## monoclinic ZrTe5 (Cm, no. 8)
r2SCAN+rVV10 results
formation energy relative to the convex hull: 41 meV atom⁻¹
E_coh: 3.62 eV per atom
ρ: 6.17 g/cc
formation energy with SOC: -0.526 eV per atom
measured: ZrTe5 (Cmcm): density 6.079 g/cm³ (298 K, pycnometry)

## hexagonal W3Te4Se2 (P-6m2, no. 187)
r2SCAN+rVV10 results
formation energy relative to the convex hull: 62 meV atom⁻¹
E_coh: 4.73 eV per atom
ρ: 9.12 g/cc
formation energy with SOC: -0.190 eV per atom

## Ba4Mn3ZrO12 (R-3m)
r2SCAN+U results
formation energy relative to the convex hull: 0.0 meV atom⁻¹
ρ: 6.18 g/cc

## trigonal TiBaTeO6 (P312, no. 149)
r²SCAN results
formation energy relative to the convex hull: 0.0 meV atom⁻¹
E_coh: 5.35 eV per atom
ρ: 4.98 g/cc
formation energy with SOC: -2.445 eV per atom